First-principles data

r2SCAN ΔSCF on r2SCAN+rVV10 geometries predicts that a Co atom (bonded to 5 C, and to Cu of the surface; one of 2 alike) of intact adsorbed Co2(CO)8 on bare Cu(111) (coverage 1.14 per nm²) (remark: its lab check passed, but had no case like this; its calibration, in a metal, may not carry over; at best metastable, as a reacted form is lower; less sure for a transition metal in a compound) has a BE(Co 2p3/2) relative to the Fermi edge with single-line experimental calibration of 779.55 eV.